compound; system; theory; remark; energy change on dissociation at 0 K [eV]
gas-phase dissociation Sn(allyl)Cl3⁺ (rearranged) → SnCl3⁺ + allyl; -; ωB97M-V//ωB97X-D3(BJ); not checked against measurements; 1.87
the gas-phase dissociation Ta(NtBu)(NEt2)3⁻ → Ta(NtBu)(NEt2)2 + NEt2⁻; -; ωB97M-V//ωB97X-D3(BJ); "not checked against measurements; the ion is at best metastable"; 3.02
gas-phase dissociation BMe(AsH3)⁻ → B(AsH3)⁻ (as loosely held pieces) + CH3; -; ωB97M-V//ωB97X-D3(BJ); "not checked against measurements; the ion is at best metastable"; 3.03
gas-phase fragmentation [P(OH)]⁺ → P⁺ + OH; -; ωB97M-V//ωB97X-D3(BJ); not checked against measurements; 5.79
the gas-phase dissociation ZrOI2⁻ → ZrOI⁻ + I; -; ωB97M-V//ωB97X-D3(BJ); "not checked against measurements; includes a large, rough spin-orbit shift; spin-contaminated"; 4.27
gas-phase dissociation PCl5⁺ (in loosely held pieces) → PCl4⁺ + Cl; -; ωB97M-V//ωB97X-D3(BJ); not checked against measurements; 0.13
IrH(CO)₃⁻(g) → Ir(CO)₃(g) + H⁻(g); -; ωB97M-V//ωB97X-D3(BJ); not checked against measurements; 3.96
gas-phase dissociation c-C4HF7⁺ (rearranged) → C4HF6⁺ (SMILES F[C]1C(F)C(F)(F)C1(F)F) + F; parent molecule: heptafluorocyclobutane; ωB97M-V//ωB97X-D3(BJ); not checked against measurements; 3.36
Sn(GeH₃)Cl₂⁻ formation by gas-phase elimination of atomic Cl from Sn(GeH₃)Cl₃⁻; -; ωB97M-V//ωB97X-D3(BJ); not checked against measurements; 2.26
gas-phase dissociation Al(OMe)3⁺ (rearranged) → Al(OMe)2 + OCH3⁺ (rearranged); -; ωB97M-V//ωB97X-D3(BJ); not checked against measurements; 3.09
dissociation of gaseous NiCl(OH)⁻ into NiCl⁻ and OH; -; ωB97M-V//ωB97X-D3(BJ); "not checked against measurements; a ground state's spin is unsure"; 4.55
BFBr⁻(g) → BBr(g) + F⁻(g); -; ωB97M-V//ωB97X-D3(BJ); not checked against measurements; 3.83
the gas-phase dissociation RuCp(SiH3)(CO)2⁺ → RuCp(SiH3)(CO)⁺ + CO; -; ωB97M-V//ωB97X-D3(BJ); not checked against measurements; 1.21
gas-phase dissociation Si(nBu)F3⁻ → Si(nBu)F2⁻ + F; -; ωB97M-V//ωB97X-D3(BJ); "not checked against measurements; the ion is at best metastable; a dipole-bound anion wouldn't show in this basis"; 4.40
gas-phase dissociation WCp(CO)⁺ → WCp⁺ + CO; -; ωB97M-V//ωB97X-D3(BJ); "not checked against measurements; a ground state's spin is unsure"; 2.03
gas-phase cleavage of the parent ion TiCl(NH₃)⁺ into the fragment ion Ti(NH₃)⁺ and atomic Cl; -; ωB97M-V//ωB97X-D3(BJ); not checked against measurements; 4.28